Simulation summary

[TASK] epsilon-W₂C, -0.8% [0001] uniaxial strain: density of states within about 0.2 eV of the Fermi level = 0.521 states/eV per atom
[r2SCAN] NbIr₂ in Fd-3m: density of states within about 0.2 eV of the Fermi level = 1.232 states/eV per atom, shear modulus (Hill average) = 132.8 GPa, Young's modulus (Hill average) = 347.6 GPa, elastic constant C11 = 437.1 GPa, elastic constant C12 = 236.7 GPa, elastic constant C44 = 160.2 GPa
[r2SCAN] Hf₄NbN₄ in I4/m, 10 GPa: density of states within about 0.2 eV of the Fermi level = 0.288 states/eV per atom
[LDA] In₂GaTe₂S in P4mm, 3 GPa: density of states within about 0.2 eV of the Fermi level = 0.425 states/eV per atom
[BEEF-vdW] CaCoSn₂ in P4/nmm, 6 GPa: density of states within about 0.2 eV of the Fermi level = 0.751 states/eV per atom
[r2SCAN] LaC₂ in C2/m, using the YC₂ cell parameters: density of states within about 0.2 eV of the Fermi level = 0.142 states/eV per atom
[SCAN] PtPdSi₂ in P2₁/m, -3% biaxial strain parallel to (100): density of states within about 0.2 eV of the Fermi level = 0.243 states/eV per atom
[r2SCAN] Cd₃SnSeTe₃ in R3m, using the Mg₃SnSeTe₃ cell parameters: density of states within about 0.2 eV of the Fermi level = 0.142 states/eV per atom